Computed values

Meep, on r2SCAN with the gap of HSE06 run on orthorhombic CaAgSb (Pnma, orthorhombic) finished: WGP extinction ratio at 365 nm = 39.4 dB, transmission of the wire grid at 365 nm = 64 %
Meep, on r2SCAN+rVV10 run on tetragonal In2SnTe (I-42d, tetragonal), gap: own, wavelength: 365, period: 100, width: 30, height: 150 finished: WGP extinction ratio at 365 nm = 36.1 dB, transmission of the wire grid at 365 nm = 63 %
Meep, on r2SCAN run on HoFeCo (Imma) finished: WGP extinction ratio at 365 nm = 30.1 dB, transmission of the wire grid at 365 nm = 67 %
Meep, on r2SCAN run on Y2Hf3N4 (P-3m1) finished: WGP extinction ratio at 365 nm = 10.5 dB, transmission of the wire grid at 365 nm = 71 %
Meep, on r2SCAN run on hexagonal SrZnSi (P63/mmc, hexagonal) finished: WGP extinction ratio at 365 nm = 29.2 dB, transmission of the wire grid at 365 nm = 65 %
Meep, on r2SCAN run on rhombohedral Hf2In4C5 (R-3m, rhombohedral) finished: WGP extinction ratio at 365 nm = 23.0 dB, transmission of the wire grid at 365 nm = 68 %
Meep, on r2SCAN run on orthorhombic Sc3RuSi3 (Pnma, orthorhombic) finished: WGP extinction ratio at 365 nm = 27.5 dB, transmission of the wire grid at 365 nm = 65 %
Meep, on r2SCAN run on cubic Tm4PdTl (F-43m, cubic) finished: WGP extinction ratio at 365 nm = 20.9 dB, transmission of the wire grid at 365 nm = 64 %
Meep, on r2SCAN run on orthorhombic Sc4GeTe3 (Cmmm, orthorhombic) finished: WGP extinction ratio at 365 nm = 21.6 dB, transmission of the wire grid at 365 nm = 68 %
Meep, on r2SCAN run on hexagonal SrAlSi (P-6m2, hexagonal) finished: WGP extinction ratio at 365 nm = 34.2 dB, transmission of the wire grid at 365 nm = 64 %
Meep, on r2SCAN run on monoclinic Y4Fe2InGe4 (C2/m, monoclinic) finished: WGP extinction ratio at 365 nm = 30.5 dB, transmission of the wire grid at 365 nm = 65 %
Meep, on r2SCAN run on orthorhombic HfMoAl (Amm2, orthorhombic) finished: WGP extinction ratio at 365 nm = 29.8 dB, transmission of the wire grid at 365 nm = 67 %
Meep, on r2SCAN+U with the gap of HSE06 run on monoclinic Cu2WO5 (C2/m, monoclinic) finished: WGP extinction ratio at 365 nm = 0.6 dB, transmission of the wire grid at 365 nm = 95 %
Meep, on PBEsol run on monoclinic Ho3Sc2S7 (Cm, monoclinic), gap: HSE06, wavelength: 365, period: 100, width: 30, height: 150 finished: WGP extinction ratio at 365 nm = 23.4 dB, transmission of the wire grid at 365 nm = 68 %
Meep, on r2SCAN run on orthorhombic La3Ni2Ge2 (Immm, orthorhombic) finished: WGP extinction ratio at 365 nm = 23.5 dB, transmission of the wire grid at 365 nm = 65 %
Meep, on r2SCAN run on cubic Ag2O, gap: own, wavelength: 365, period: 100, width: 30, height: 150 finished: WGP extinction ratio at 365 nm = 26.3 dB, transmission of the wire grid at 365 nm = 66 %
Meep, on r2SCAN+rVV10 with the gap of HSE06 run on Cu2CdGeTe3S (Cm) finished: WGP extinction ratio at 365 nm = 19.3 dB, transmission of the wire grid at 365 nm = 71 %
Meep, on r2SCAN run on hexagonal Fe3GaSi2 (P6/mmm, hexagonal) finished: WGP extinction ratio at 365 nm = 24.3 dB, transmission of the wire grid at 365 nm = 66 %
Meep, on r2SCAN run on full-Heusler Co2FeAl finished: WGP extinction ratio at 365 nm = 28.0 dB, transmission of the wire grid at 365 nm = 69 %
Meep, on r2SCAN run on cubic Pt2HfIn (Fm-3m, cubic) finished: WGP extinction ratio at 365 nm = 28.2 dB, transmission of the wire grid at 365 nm = 66 %
Meep, on r2SCAN run on triclinic Pd4Ge (P-1, triclinic) finished: WGP extinction ratio at 365 nm = 22.5 dB, transmission of the wire grid at 365 nm = 65 %
an index that was given by hand run on Y4ZnGa3 (Imm2), gap: HSE06, wavelength: 365, period: 100, width: 30, height: 150 (remark: with an index that was given by hand) finished: WGP extinction ratio at 365 nm = 21.9 dB, transmission of the wire grid at 365 nm = 65 %, film refractive index at 365 nm = 1.69, film k at 365 nm = 2.52
Meep, on r2SCAN run on L10 NiPt (P4/mmm, tetragonal) finished: WGP extinction ratio at 365 nm = 25.8 dB, transmission of the wire grid at 365 nm = 69 %
Meep, on r2SCAN run on tetragonal Sc4CoRu (I422, tetragonal) finished: WGP extinction ratio at 365 nm = 30.3 dB, transmission of the wire grid at 365 nm = 66 %
Meep, on r2SCAN+rVV10 with the gap of HSE06 run on monoclinic Cu2CdSnTe3Se (Cm, monoclinic) finished: WGP extinction ratio at 365 nm = 18.4 dB, transmission of the wire grid at 365 nm = 71 %
Meep, on r2SCAN run on sillenite Bi12ZnO20 finished: WGP extinction ratio at 365 nm = 5.2 dB, transmission of the wire grid at 365 nm = 88 %
Meep, on r2SCAN with the gap of HSE06 run on monoclinic TlNi3O6 (C2/m, monoclinic) finished: WGP extinction ratio at 365 nm = 17.8 dB, transmission of the wire grid at 365 nm = 72 %
Meep, on r2SCAN run on Nd2Rh4Sn3 (Cmce) finished: WGP extinction ratio at 365 nm = 26.8 dB, transmission of the wire grid at 365 nm = 65 %
Meep, on r2SCAN+U with the gap of HSE06 run on Fe2WO6 (Pbcn) finished: WGP extinction ratio at 365 nm = 4.2 dB, transmission of the wire grid at 365 nm = 90 %
Meep, on r2SCAN run on VCo7 (Fm-3m) finished: WGP extinction ratio at 365 nm = 34.6 dB, transmission of the wire grid at 365 nm = 70 %
Meep, on r2SCAN run on tetragonal ScZn2Ge (P4/mmm, tetragonal) finished: WGP extinction ratio at 365 nm = 25.7 dB, transmission of the wire grid at 365 nm = 67 %
Meep, on r2SCAN run on orthorhombic Y4TlS2 (Cmcm, orthorhombic) finished: WGP extinction ratio at 365 nm = 18.0 dB, transmission of the wire grid at 365 nm = 64 %